DFT results

| Compound | Symmetry | System | Method | Remark | Isotropic ²⁹Si hyperfine parameter A_iso [MHz] | ²⁹Si anisotropic hyperfine parameter b (with A∥ = a + 2b) [MHz] |
|---|---|---|---|---|---|---|
| diamond cubic Si | Fd-3m | B on Si's site next to interstitial Fe, charge 0, spin 3/2, about C3v symmetry, nucleus: Si with 4 Si at 2.36 to 2.39 Å and 1 Fe at 2.81 Å, 2.81 Å from the atom with the most spin, mean of 3 alike | DD-PBE0 on HSE06 geometries | the isotropic part lacks core polarization | -7.45 | 0.85 |